Simulation summary

r2SCAN gives an O atom (neighbours Zn at 2.02 Å (which has 5 O), In at 2.09 Å (4 O), In at 2.32 Å (5 O), In at 2.33 Å (5 O); 2.53 Å from the defect) at an O vacancy (charge +2; the missing O was bonded to 1 In, 1 Ga and 1 Zn; nearest metals Zn at 2.1 Å, Ga at 2.4 Å, In at 2.5 Å, In at 3.0 Å and Zn at 3.0 Å) in In-Ga-Zn oxide (amorphous, 4:2:3 metal atomic ratio) (remark: such values missed their lab check; a learned potential made the glass) a nuclear quadrupole coupling constant C_Q of ¹⁷O of -3.67 MHz and an electric field gradient asymmetry parameter of 0.41.

scalar-relativistic r²SCAN predicts that the isolated neutral Ne–As diatomic system (lowest electronic state found, relative to the separated-atom limit) (remark: not checked against measurements) has a pair interaction energy at an interatomic distance of 0.45 Å of 908.4 eV, a pair interaction energy at an interatomic distance of 0.5 Å of 670.2 eV, a pair interaction energy at an interatomic distance of 0.6 Å of 391.7 eV, a pair interaction energy at an interatomic distance of 0.7 Å of 238.1 eV, a pair interaction energy at an interatomic distance of 0.8 Å of 142.1 eV and a pair interaction energy at an interatomic distance of 0.9 Å of 84.70 eV.

ωB97M-V/C-PCM//B3LYP-D4 with no outer waters gives the aqueous half-reaction [WO(OH)2(H2O)3]²⁺ + H⁺ + e⁻ ⇌ [WO(OH)(H2O)4]²⁺ (remark: the same calculation in ωB97M-V/SMD missed its lab check) a standard half-cell reduction potential versus SHE of 0.20 V.

optB88-vdW//r²SCAN+rVV10 gives the reaction [C4H10O2Si]H* + Hf(NMe2)4 → [C4H10O2Si]Hf(NMe2)3* + HNMe2 (Hf(NMe2)4 = tetrakis(dimethylamido)hafnium) at a full inhibitor layer of butyltrihydroxysilane (bound by Si(nBu)(OH)3 + H* → SiC4H11O2* + H2O; 2.8 per nm²) on a-SiO₂ with an OH site density of 4.1 sites/nm² (cell footprint 1.45 nm²) (remark: not checked against measurements; one patch of a glass that a learned potential made; the slab has a lower form) a reaction energy from the separated reactants to the adsorbed products of -2.22 eV and a ΔE_r for non-interacting reactants going to non-interacting products of -1.48 eV.

PBEsol ΔSCF on r²SCAN+rVV10 geometries predicts that a Cl atom (in Cl3Mo; bonded to Mo) of the adsorbed product of the step MoCl4* → MoCl3* + Cl* (earlier: MoCl5 dissociates at its bond to Cl) on bare Co(0001) slab (surface coverage 1.19 nm⁻²) (remark: not checked against measurements; the product may have lower forms) has a Cl 2p3/2 core-electron binding energy shift (ΔCEBE) relative to Cl bound to H in an isolated HCl molecule once the adsorbate-free substrate's work function is added of -3.84 eV.

r2SCAN gives Mo on Al's site in a stack of amorphous Al2O3 between Mo(110) electrodes (z = 2.3 Å from the electrode's outer plane, interface 1, 4 O coordination, 8.9×10¹³ cm⁻²) (remark: one site in one model; the defect moves or rebonds away from this site; includes another atom's leaving its site; includes a wider rearrangement of the stack; only its sign was checked against measurements) a ΔΦ_e, positive for increasing effective work function of -0.13 eV.

scalar-relativistic PBE0 gives the isolated neutral Na–Nb diatomic system (different orbitals for different spins, lowest state found) (remark: unlike r2SCAN's) a number of spin-up minus spin-down electrons with the atoms 0.2 Å apart of 0.00, a number of spin-up minus spin-down electrons with the atoms 1.1 Å apart of 0.00, a number of spin-up minus spin-down electrons with the atoms 2 Å apart of 4, a number of spin-up minus spin-down electrons with the atoms 2.2 Å apart of 4 and a number of spin-up minus spin-down electrons with the atoms 2.4 Å apart of 4.

r2SCAN predicts that the germanium–vacancy pair in α-Ti (P6₃/mmc) (in the lowest-energy configuration along its migration path) has an on-site magnetic moment of the solute of 0.0 μB and a change in total magnetic moment due to the defect of 0.9 μB.